Computed values

| Crystal | Space group | Theory | Remark | Highest Γ-point phonon frequency [cm^-1] |
|---|---|---|---|---|
| CaRhFeAsP | Imm2 | PET-OMat-S (machine-learned potential) | without LO-TO splitting | 377 |